α-cristobalite SiO2(101) with a single-silanol density of 4.9 nm⁻², band of the antisymmetric C-H stretch of CH3 bonded to C (2 modes per cell) at the reacting site after the step O-SiMe3* + ZnEt2 → O-ZnEt* + SiMe3Et (earlier: SiMe3(NMe2) binds at O-H and loses NMe2 as HNMe2), A_cell = 1.6 nm²
functional: DFT-PBEsol
remark: not checked against measurements; the product may have lower forms
per-cell infrared absorption intensity for light polarized normal to the surface: 11 km/mol

pristine Ru(0001) slab, band of the antisymmetric deformation of CH3 bonded to Si (mixed with the umbrella of CH3 bonded to N; the higher in wavenumber of 2 such; 3 modes per cell) at the reacting site after the step SiMe3* → SiMe2* + Me* (earlier: SiMe3(NMe2) dissociates at its bond to NMe2), A_cell = 1.0 nm²
functional: rev-vdW-DF2
remark: not checked against measurements; the product may have lower forms
per-cell infrared absorption intensity for light polarized normal to the surface: 0.5 km/mol

hydroxylated m-HfO2(-111) with 2.3 terminal and 2.3 bridging OH groups per nm², band of the Hf-O stretch of O bonded to Hf and Mo (mixed with the antisymmetric Hf-O stretch of O bonded to three Hf and Mo; the higher in wavenumber of 2 such; 2 modes per cell) at the reacting site after the step O-H* + O-MoO2Cl* → (O)2MoO2* + HCl (earlier: MoO2Cl2 binds at O-H and loses Cl as HCl), A_cell = 1.3 nm²
functional: DFT-PBEsol
remark: not checked against measurements; other bonds also changed, which the equation doesn't show; the product may have lower forms; less sure, as it couples to atoms that were held
per-cell infrared absorption intensity for light polarized normal to the surface: 17 km/mol

a-InGaZnO4 terminated by OH at an areal density of 6.9 nm⁻², band of the bend of OH bonded to two Zn (mixed with the Mo-O stretch of O bonded to Ga and Mo; one mode per cell) at the reacting site before the step O-H* + O-MoO2Cl* → (O)2MoO2* + HCl (earlier: MoO2Cl2 binds at O-H and loses Cl as HCl), A_cell = 1.2 nm²
functional: rev-vdW-DF2
remark: not checked against measurements; one small patch, and a learned potential made the glass
per-cell infrared absorption intensity for light polarized normal to the surface: 0.0 km/mol

β-Si3N4(0001) with 6.0 NH2/nm² and 6.0 NH/nm², band of the bend of NH bonded to two Si (mixed with the torsion of NH2 bonded to Si; the lower in wavenumber of 2 such; one mode per cell) at the reacting site after the step N-H* + HfCl4 → N-HfCl3* + HCl, A_cell = 1.5 nm²
functional: r²SCAN+rVV10
remark: not checked against measurements; the product may have lower forms
per-cell infrared absorption intensity for light polarized normal to the surface: 0.4 km/mol

AlN(10-10), with one OH on each top Al and one H on each top N, band of the bend of NH bonded to three Al (the lower in wavenumber of 2 such; one mode per cell) at the reacting site after the step O-H* + HfCl4 → O-HfCl3* + HCl, 0.9 nm² cell
functional: DFT-PBEsol
remark: not checked against measurements; the product may have lower forms; rough, from few k-points
infrared band strength per cell, summed over the two in-plane axes: 460 km/mol

pristine Mo(110) slab, band of the in-plane vibration of H bonded to three Mo (mixed with the bend of CH bonded to two C and Mo; the higher in wavenumber of 2 such; one mode per cell) at the reacting site after the step C5H5* → C5H4* + H* (earlier: Cp is adsorbed alone), A_cell = 1.1 nm²
functional: rev-vdW-DF2
remark: not checked against measurements; the product may have lower forms
per-cell infrared absorption intensity for light polarized normal to the surface: 0.5 km/mol

Si(100)-(2×1), with one H on each dimer atom, band of the C-H stretch of CH2 bonded to C and N (the lower in wavenumber of 2 such; one mode per cell) at the reacting site after the step Si-H* + Hf(NEtMe)4 → Si-NEtMe* + HfH(NEtMe)3, 1.2 nm² cell
functional: r²SCAN+rVV10
remark: not checked against measurements; the product may have lower forms
per-cell infrared absorption intensity for light polarized normal to the surface: 0.6 km/mol